First-principles data

r2SCAN meta-GGA predicts that NaCaSb in #189 has a density of 3.54 g/cm³, an energy above competing phases of -40 meV/atom and a cohesive energy of 2.86 eV/atom.

r²SCAN+rVV10 gives TlBaInThTe5 in #36 a density of 6.63 g/cm³, an energy above competing phases of 38 meV/atom and a cohesive energy of 4.03 eV/atom.

r²SCAN+rVV10 predicts that skutterudite RhSb3 has a density of 7.79 g/cm³, a cohesive energy of 3.99 eV/atom and a states at Fermi level of 0.00 per eV per atom. Experimentally, it has a density of 7.96 g/cm³ (X-ray).

r2SCAN meta-GGA gives Eu2AsI in R-3m a density of 6.30 g/cm³, an energy above competing phases of -50 meV/atom, a cohesive energy of 3.79 eV/atom and a states at Fermi level of 0.29 per eV per atom.

r2SCAN meta-GGA predicts that CsMn2As2 in #139 has a density of 4.91 g/cm³, an energy above competing phases of -22 meV/atom, a cohesive energy of 3.20 eV/atom and a states at Fermi level of 0.65 per eV per atom.

r2SCAN meta-GGA predicts that CaNiIn4 in Cmcm has a density of 6.90 g/cm³, an energy above competing phases of 14 meV/atom, a cohesive energy of 3.10 eV/atom and a states at Fermi level of 0.33 per eV per atom.

r²SCAN+U+rVV10 predicts that NiMn2Cl6 in P2/m has a density of 3.33 g/cm³ and an energy above competing phases of 30 meV/atom.

r²SCAN+rVV10 predicts that ScSBr in #156 has a density of 3.49 g/cm³, an energy above competing phases of 53 meV/atom and a cohesive energy of 4.98 eV/atom.

r2SCAN meta-GGA gives HfZrIr in I4/mmm a density of 12.33 g/cm³, an energy above competing phases of 173 meV/atom, a cohesive energy of 7.03 eV/atom and a states at Fermi level of 0.69 per eV per atom.

r²SCAN+rVV10 gives LiBeP in #129 a density of 2.01 g/cm³ and a cohesive energy of 3.68 eV/atom. Experiment gives it a density of 1.98 g/cm³ (anti-PbFCl type).

r2SCAN meta-GGA predicts that t-LiFeO2 in #33 has a density of 3.60 g/cm³, an energy above competing phases of -73 meV/atom and a cohesive energy of 4.91 eV/atom. Measurements on LiFeO2 (cubic, Fm-3m) find a density of 4.368 g/cm³ (single crystal).

r2SCAN meta-GGA predicts that CaCuSbF in #129 has a density of 5.43 g/cm³, an energy above competing phases of 48 meV/atom, a cohesive energy of 4.19 eV/atom and a states at Fermi level of 0.19 per eV per atom.

GGA-PBE gives TmIr3B in #221 a density of 16.96 g/cm³, an energy above competing phases of -5 meV/atom and a states at Fermi level of 0.49 per eV per atom.

r²SCAN+rVV10 gives BaAgAl2Sn in #129 a density of 5.55 g/cm³, an energy above competing phases of 35 meV/atom, a cohesive energy of 3.62 eV/atom and a states at Fermi level of 0.37 per eV per atom.

r²SCAN+rVV10 predicts that AlOCl in #59 has a density of 2.95 g/cm³ and a cohesive energy of 5.33 eV/atom. Experiment gives it a density of 2.6 g/cm³ (powder, X-ray density, X-ray diffraction).

r²SCAN+U gives KNa2CrF6 in #225 a density of 2.59 g/cm³.